Simulation summary

Formula & Space group & Theory & Volume [Å³ per atom] \\
\hline
trigonal ordered WS$_{0.5}$Se$_{1.5}$ & #156 & rev-vdW-DF2 & 19.9 \\